Calculated properties

HSE06 hybrid DFT gives Cu3O2 (Cmmm) a formation energy per atom of -0.57 eV/atom.

r2SCAN meta-GGA predicts that IrRhV2 (Amm2) has a formation energy per atom of -0.53 eV/atom.

r2SCAN meta-GGA predicts that Ti2GeC MAX phase (P63/mmc) has a formation energy per atom of -0.89 eV/atom.

r²SCAN+U gives FeNaKGeO4 (I-4) a formation energy per atom of -1.90 eV/atom.

r2SCAN meta-GGA predicts that Nb5Se4 (I4/m) has a formation energy per atom of -0.80 eV/atom.

HSE06 hybrid DFT gives ZnMg2S3 (I-4m2) a formation energy per atom of -1.36 eV/atom.

r2SCAN meta-GGA gives Ga6O3N4 (Imm2) a formation energy per atom of -1.14 eV/atom.

vdW-DF3-opt2 gives Pb2SnAs2 (R-3m) a formation energy per atom of -0.03 eV/atom.

r²SCAN+rVV10 gives Sn4NaK3S6 (Cm) a formation energy per atom of -0.93 eV/atom.

r²SCANh predicts that Pd2MnF6 (C2/m) has a formation energy per atom of -1.99 eV/atom.

HSE06 hybrid DFT predicts that disilicon tritelluride (Cm) has a formation energy per atom of -0.14 eV/atom. Measurements on Si2Te3 (P-31c) find a formation enthalpy of -18.3 kcal/mol, or -0.159 eV/atom (mass spectrometry of vapour).

r2SCAN meta-GGA gives CaAsPO6 (P-6c2) a formation energy per atom of -2.22 eV/atom.

r2SCAN meta-GGA predicts that lanthanum disilicide (P42/mmc) has a formation energy per atom of -0.69 eV/atom. As measured, LaSi2 (I41/amd) has a formation enthalpy of -44.4 kcal/mol (298 K).

r²SCAN+rVV10 predicts that Se3S (P3121) has a formation energy per atom of 0.03 eV/atom.

HSE06 hybrid DFT gives Mg3K6As4S14 (I213) a formation energy per atom of -0.94 eV/atom.

r2SCAN meta-GGA gives monoclinic tungsten dioxide a formation energy per atom of -2.10 eV/atom. Measurements on it find a formation enthalpy of -590 kJ/mol, or -2.04 eV/atom (298 K).

r2SCAN meta-GGA predicts that Fe4Ta3Ti2Sr2Sb5S2 (I-4m2) has a formation energy per atom of -0.69 eV/atom.

HSE06 hybrid DFT gives Ga5O12B3 (R-3c) a formation energy per atom of -2.06 eV/atom.

r2SCAN meta-GGA gives MgCa3GeN4 (Pnna) a formation energy per atom of -0.94 eV/atom.

r2SCAN meta-GGA gives orthorhombic-I zirconium dioxide a formation energy per atom of -3.73 eV/atom. Experimentally, ZrO2 (phase not stated) has a formation enthalpy of -1097.5 kJ/mol (single crystal, 298.15 K, combustion calorimetry).

r²SCAN+rVV10 predicts that Th6Rb12Se19 (P-1) has a formation energy per atom of -1.75 eV/atom.

r2SCAN meta-GGA gives La4C3 (I-43d) a formation energy per atom of -0.10 eV/atom.

r2SCAN meta-GGA gives TaNaO2 (R3m) a formation energy per atom of -2.41 eV/atom.

r²SCAN+rVV10 predicts that NbTiInBaO6 (R3m) has a formation energy per atom of -2.85 eV/atom.

r2SCAN meta-GGA predicts that SnGeO2 (P4mm) has a formation energy per atom of -1.20 eV/atom.

r²SCAN+U gives VBO4 (I-4) a formation energy per atom of -2.42 eV/atom.

HSE06 hybrid DFT gives K2B2S5 (Aea2) a formation energy per atom of -0.86 eV/atom.

r²SCAN+rVV10 predicts that Cs3AsTe3 (P213) has a formation energy per atom of -0.91 eV/atom.

r2SCAN meta-GGA predicts that CaInGaO4 (Pnma) has a formation energy per atom of -2.33 eV/atom.

r2SCAN meta-GGA gives Zr2CO (C2/c) a formation energy per atom of -1.95 eV/atom.

HSE06 hybrid DFT gives MgZnS2 (Pmc21) a formation energy per atom of -1.26 eV/atom.

r²SCAN+U predicts that HfV3O8 (Pc) has a formation energy per atom of -2.77 eV/atom.